Computed values

Formula & Case & Method & Remark & Oxygen-17 quadrupolar coupling C_Q [MHz] \\
\hline
glassy InGaZnO$_4$ & O atom (bonded to 2 In and 1 Ga; 3.68 Å from the defect) at an O vacancy holding two H (charge +2; as one H on metal and a hydroxyl; the missing O was bonded to 2 In, 1 Ga and 1 Zn; nearest metals Ga at 2.0 Å, In at 2.2 Å, Zn at 2.5 Å, In at 2.5 Å and Zn at 3.2 Å) & LAK on r²SCAN geometries & such values missed their lab check; a learned potential made the glass & 4.30 \\